Calculated properties

ScO2 [C2/m]
functional: HSE06
calculated band gap: 5.23 eV